formula, symmetry, functional, "electrons per atom (filled shells, Sn 5p)", "electrons per atom (filled shells, Te 5s)", "band centre from the valence band top (filled shells, Te 5s) [eV]", "electrons per atom (filled shells, Te 5p)", "band centre from the valence band top (filled shells, Te 5p) [eV]"
CuScSnTe3, Cmcm, r2SCAN+rVV10, 1.8, 1.8, -11.53, 4.6, -3.00